| Crystal | Theory | Shortest bond from adsorbate Co to surface Si [Å] | Shortest bond from adsorbate Co to surface Co [Å] | Shortest bond from adsorbate C to surface Si [Å] | Shortest bond from adsorbate N to surface Co [Å] | Co-N bond length within the adsorbate [Å] | Longest C-N bond length within the adsorbate [Å] |
|---|---|---|---|---|---|---|---|
| adsorbed Co(CH3N(CH3)CH2CHN(CH3)CH3) fragment on the mixed Co–Si-terminated (110) facet of CoSi2 | rev-vdW-DF2 | 2.34 | 2.63 | 1.94 | 2.23 | 2.16 | 1.52 |